Simulation summary

mBEEF predicts that orthorhombic CdIr3 (Imm2, no. 44) has a volume of 14.7 Å^3/atom.